DFT results

formula, symmetry, case, theory, remark, result
Zr2CoSi2, C2/m, -, r²SCAN, -, DOS within ~0.2 eV of E_F 0.669 states/eV per atom
MnIr3, Pm-3m, "(111) surface, 4.4 Å film", BEEF-vdW, -, DOS within ~0.2 eV of E_F 1.127 states/eV per atom; near-E_F spin polarization 33.15 %; maximum site-projected spin moment 3.687 μB
CoCu8, I4/mmm, "(100) face, film 11.3 angstroms in thickness", PBEsol, -, DOS within ~0.2 eV of E_F 0.765 states/eV per atom; near-E_F spin polarization -53.94 %; maximum site-projected spin moment 1.274 μB
InNiSb, F-43m, -, LDA, -, DOS within ~0.2 eV of E_F 0.360 states/eV per atom; mean magnitude of the group velocity on the Fermi surface 7.575 10⁵ m/s
Hf2PtSi2, P4/mbm, "(100) face, film 12.6 angstroms in thickness", r²SCAN, -, DOS within ~0.2 eV of E_F 0.386 states/eV per atom
HfRhPtIn, -, "(100) film, about 8 Å thick, with Pb for the outermost In", PBEsol, -, DOS within ~0.2 eV of E_F 0.715 states/eV per atom
Sc5Se4S, I4/m, -, HSE06, -, DOS within ~0.2 eV of E_F 0.302 states/eV per atom
TiAl3, -, "(111) film, about 11 Å thick, with Ir for the outermost Al", r²SCAN, -, DOS within ~0.2 eV of E_F 0.659 states/eV per atom
Ti3Mo3Al2, R32, "(10-10) surface, 6.1 Å film", r²SCAN+SOC, -, DOS within ~0.2 eV of E_F 0.897 states/eV per atom
Sc2Cu2Sn, Cmmm, "(110) face, film 3.9 angstroms in thickness", r²SCAN, doubtful, DOS within ~0.2 eV of E_F 0.985 states/eV per atom
TiRuSi, Pnma, "(100) face, film 12.1 angstroms in thickness", MS0, -, DOS within ~0.2 eV of E_F 0.661 states/eV per atom
WNi3, P6_3/mmc, "(10-10) face, film 8.7 angstroms in thickness", LDA, -, DOS within ~0.2 eV of E_F 0.781 states/eV per atom
Ti4CoSn, P4/mcc, "(101) face, film 6.0 angstroms in thickness", r²SCAN, -, DOS within ~0.2 eV of E_F 1.454 states/eV per atom
ZrTi2Fe3, P4/mmm, -, r²SCAN, -, DOS within ~0.2 eV of E_F 0.243 states/eV per atom; shear modulus (VRH average) 95.75 GPa; polycrystalline Young's modulus (Hill) 245.6 GPa; stiffness matrix element C11 368.0 GPa; stiffness matrix element C12 87.27 GPa; stiffness matrix element C13 103.0 GPa
ScPd7Ge2, I4/mmm, "(100) surface, 8.0 Å film", optPBE-vdW, -, DOS within ~0.2 eV of E_F 0.398 states/eV per atom
Nb3W4Mo4, C2/m, "(110) face, film 8.9 angstroms in thickness", vdW-DF2, -, DOS within ~0.2 eV of E_F 0.819 states/eV per atom